Simulation summary

Formula & System & Theory & Remark & Isotropic ¹⁷⁷Hf hyperfine coupling a [MHz] & Axial ¹⁷⁷Hf hyperfine coupling b (A∥ = a + 2b) [MHz] \\
\hline
m-HfO2 & pair made of substitutional Sn on the Hf site and substitutional Ti on the Hf site, charge -1, spin 1/2, about C1 symmetry, nucleus: Hf with 7 O at 2.05 to 2.25 Å, 3.38 Å from the atom with the most spin & HSE06 & hardly checked against measurements for such a metal; the isotropic part lacks core polarization & 9.80 & -0.24 \\